Crystal, Symmetry, Functional, Remark, "Theoretical lowest unoccupied minus highest occupied band energy on the Brillouin-zone sampling grid (can exceed the band gap, 0 if smaller than 0.1 eV) [eV]"
HfFeKF7, "Cmcm, No. 63", r2SCAN, -, 1.12
Mn4Sm3Si4, "Immm, No. 71", PBE, 4f levels left out, 0.00
Ni19GdLu4B6, "P6/mmm, No. 191", PBE+U, -, 0.00
CoCa2Si3, "Pnnm, No. 58", PBE, -, 0.00
CrHgMgF6, "P42nm, No. 102", PBE+U, -, 0.15
Ba2SrMn5, Ama2, PBE, -, 0.00
MnInCoO4, "C2/c, No. 15", r2SCAN, -, 0.00
Mn2ScCaO6, "Pmn21, No. 31", r2SCAN, -, 0.00
Fe2Cs3O4, "Cmcm, No. 63", r2SCAN, -, 0.70
HfMnInF7, "Cmcm, No. 63", PBE+U, -, 4.19
NiCaAs, "I41md, No. 109", PBE, -, 0.00
FeK2RbO3, "C2/m, No. 12", r2SCAN, -, 2.09
Mn4Zn3CaO12, "Im-3, No. 204", r2SCAN, -, 0.37
MnLi3Na3O4, "P63mc, No. 186", PBE+U, -, 1.81
Ni5FeO8, "R-3m, No. 166", r2SCAN, -, 0.00
NiSiSb, "Pbca, No. 61", PBE, -, 0.00